Simulation summary

Y₂CrMnSi₂C [Cm]; r2SCAN; ⟨q_Bader⟩(Y) 1.71 e; ⟨q_Bader⟩(Cr) 0.58 e; ⟨q_Bader⟩(Mn) 0.31 e; ⟨q_Bader⟩(Si) -1.24 e; ⟨q_Bader⟩(C) -1.84 e
Ti6AlSb2 [P-62m]; r2SCAN; ω_p 1.46 eV; r.m.s. Fermi speed 2.10 ×10⁵ m/s; λ × ρ_0 52.0 ×10⁻¹⁶ Ω m²; smallest principal plasma frequency 1.07 eV; max. plasma freq. 2.03 eV; ρλ along the most favorable axis 27.2 ×10⁻¹⁶ Ω m²